| compound | symmetry | system | theory | remark | result |
|---|---|---|---|---|---|
| γ-ZrH | P42/mmc | neutral Zr vacancy, 32-atom cell | DFT (PBEsol) | - | mean outward shift of the defect site's first shell of neighbours -0.167 Å; largest shift of a host atom 0.239 Å |
| HfMoN2 | P-6m2 | neutral N vacancy (next to 3 Hf and 2 Mo), 32-atom cell | r2SCAN meta-GGA | - | mean outward shift of the defect site's first shell of neighbours -0.077 Å; largest shift of a host atom 0.120 Å |
| hcp Pd | P63/mmc | neutral Pd vacancy, 36-atom cell | DFT (PBEsol) | - | mean outward shift of the defect site's first shell of neighbours -0.047 Å; largest shift of a host atom 0.053 Å |
| PtZrSi | Pnma | neutral Pt-on-Zr antisite defect (PtZr), periodic cell with 24 atoms | r2SCAN meta-GGA | - | mean outward shift of the defect site's first shell of neighbours -0.013 Å; largest shift of a host atom 0.078 Å |
| sodium hydride (NaH) | I4/mmm | neutral Na monovacancy (VNa), 32-atom supercell at +1% (001) epitaxial strain | DFT (PBE) | - | mean outward shift of the defect site's first shell of neighbours 0.174 Å; largest shift of a host atom 0.185 Å |
| AlIn5P6 | P-4m2 | neutral P monovacancy (VP) (site 2 of 3), periodic cell with 24 atoms | DFT (PBEsol) | - | mean outward shift of the defect site's first shell of neighbours -0.243 Å; largest shift of a host atom 0.255 Å |
| TaSbO5 | C2/m | neutral O monovacancy (VO) (next to 1 Sb and 2 Ta), periodic cell with 28 atoms | DFT (PBE) | - | mean outward shift of the defect site's first shell of neighbours 0.061 Å; largest shift of a host atom 0.630 Å |
| kotoite-type Mg3B2O6 | - | neutral Mg monovacancy (VMg) (site 1 of 2), periodic cell with 44 atoms | DFT (PBEsol) | - | mean outward shift of the defect site's first shell of neighbours 0.130 Å; largest shift of a host atom 0.164 Å |
| MnRbSb | P4/nmm | neutral Sb monovacancy (VSb), -1.5% biaxial epitaxial strain on (001) (ordered-phase indexing), 24-atom simulation cell | DFT (PBEsol) | - | mean outward shift of the defect site's first shell of neighbours -0.249 Å; largest shift of a host atom 0.314 Å |
| hexagonal tungstic oxide | P6/mmm | neutral W monovacancy (VW), periodic cell with 24 atoms | DFT (PBEsol) | - | mean outward shift of the defect site's first shell of neighbours -0.209 Å; largest shift of a host atom 0.668 Å |
| BiRbTe2 | P63/mmc | neutral Bi monovacancy (VBi), periodic cell with 32 atoms | DFT (PBEsol) | - | mean outward shift of the defect site's first shell of neighbours -0.050 Å; largest shift of a host atom 0.057 Å |
| NiCo3GeSi3 | R3 | neutral Si monovacancy (VSi), periodic cell with 32 atoms | DFT (PBEsol) | - | mean outward shift of the defect site's first shell of neighbours -0.013 Å; largest shift of a host atom 0.142 Å |
| TlYbSSe | R3m | neutral S-on-Se antisite defect (SSe), periodic cell with 28 atoms | DFT (PBEsol) | - | mean outward shift of the defect site's first shell of neighbours -0.063 Å; largest shift of a host atom 0.072 Å |
| WC-type tantalum(III) nitride | - | neutral N monovacancy (VN), 36-atom supercell at -1% (0001) epitaxial strain | DFT (PBEsol) | - | mean outward shift of the defect site's first shell of neighbours 0.006 Å; largest shift of a host atom 0.012 Å |
| Sn4SiGe3 | Pm | neutral Sn vacancy (site 1 of 4), 32-atom cell | DFT (PBEsol) | - | mean outward shift of the defect site's first shell of neighbours -0.508 Å; largest shift of a host atom 0.576 Å |
| AlGa2P3 | I-4m2 | neutral P vacancy (next to 2 Al and 2 Ga), 30-atom cell | DFT (PBEsol) | - | mean outward shift of the defect site's first shell of neighbours -0.233 Å; largest shift of a host atom 0.355 Å |
| SnHfS4 | P3m1 | neutral Sn monovacancy (VSn), periodic cell with 24 atoms | r2SCAN+D3(BJ) | - | mean outward shift of the defect site's first shell of neighbours -0.251 Å; largest shift of a host atom 1.284 Å |
| GaYO3 | R32 | neutral O monovacancy (VO) (next to 2 Ga and 2 Y), periodic cell with 40 atoms | DFT (PBEsol) | - | mean outward shift of the defect site's first shell of neighbours -0.100 Å; largest shift of a host atom 0.662 Å |
| SnGeSi | P3m1 | neutral Ge monovacancy (VGe) (next to 1 Ge and 3 Sn), periodic cell with 36 atoms | DFT (PBE) | - | mean outward shift of the defect site's first shell of neighbours -0.407 Å; largest shift of a host atom 0.462 Å |
| ordered GaAl0.5In0.5O3 | R3 | neutral Al monovacancy (VAl), periodic cell with 40 atoms | DFT (PBEsol) | - | mean outward shift of the defect site's first shell of neighbours 0.191 Å; largest shift of a host atom 0.234 Å |
| ordered Sc0.75In0.25N | Cmmm | neutral N monovacancy (VN) (next to 2 In and 4 Sc), periodic cell with 32 atoms | DFT (PBEsol) | - | mean outward shift of the defect site's first shell of neighbours 0.044 Å; largest shift of a host atom 0.131 Å |
| B5N2P2As | Cm | neutral B vacancy (site 2 of 5), 40-atom cell | DFT (PBE) | doubtful: the result may have an error that comes from the set-up or the analysis | mean outward shift of the defect site's first shell of neighbours 0.223 Å |
| Al2InN3 | P3m1 | neutral Al monovacancy (VAl) (site 3 of 4), periodic cell with 48 atoms | r2SCAN meta-GGA | - | mean outward shift of the defect site's first shell of neighbours 0.197 Å; largest shift of a host atom 0.269 Å |
| TaWTiN3 | P3 | neutral Ti-on-Ta antisite, 36-atom cell | DFT (PBEsol) | - | mean outward shift of the defect site's first shell of neighbours -0.034 Å; largest shift of a host atom 0.035 Å |